Simulation summary

r2SCAN+rVV10 run on In4S6Se2Sn in R3m finished: mean atomic volume = 24.3 Å^3/atom
HSE run on Hg2CdSeS2 in Imm2 finished: net magnetic moment μ = 0.00 Bohr magnetons per atom
r²SCAN run on CeLa2O10Ti2Y in Pm finished: compression modulus = 124 GPa
HSE run on Al2BGa3La6O24Sc4 in I-42d finished: net magnetic moment μ = 0.00 Bohr magnetons per atom
r²SCAN run on LaCoSi in P4/nmm finished: theoretical density = 6.18 g cm⁻³, E_hull (compound itself excluded from the hull) = -69 meV/atom, atomisation energy per atom = 5.08 eV atom⁻¹, DOS at the Fermi level = 0.30 per eV per atom
r²SCAN run on AsEuLi in Pnma, (102) slab finished: Ead (intact NH3, r2SCAN) = -0.83 eV
r²SCAN run on B12N2Zn in R-3m finished: net magnetic moment μ = 0.00 Bohr magnetons per atom
r²SCAN run on F2Hf2O6W in Cmm2 finished: EST(h⁺) = 0.55 eV, position of the hole polaron level relative to the valence band edge = 1.41 eV
r2SCAN+D4 run on VO2(IO3) in Pc finished: mean atomic volume = 13.6 Å^3/atom
r²SCAN run on CaGa4NbS in P4/nmm finished: ΔHf = -0.72 eV atom⁻¹
r2SCAN+rVV10 run on Bi2Zr in Pnma finished: theoretical density = 10.59 g cm⁻³, atomisation energy per atom = 4.02 eV atom⁻¹, DOS at the Fermi level = 0.20 per eV per atom
r²SCAN run on Hf4Pt2In5 in P2/m finished: theoretical density = 12.03 g cm⁻³, E_hull (compound itself excluded from the hull) = 45 meV/atom, atomisation energy per atom = 5.00 eV atom⁻¹, DOS at the Fermi level = 0.40 per eV per atom